At the ωB97M-V//r²SCAN+rVV10 level, HCl on low-cristobalite SiO₂(101) with OSiMe3 and OH densities of 2.4 and 2.4 per nm², respectively (associative (non-dissociative) adsorption at 0.61 nm⁻²) (remark: not checked against measurements; distant slab atoms move, so it may depend on the cell's size; one of several forms of this termination) shows an adsorption energy (negative if bound) of -0.45 eV.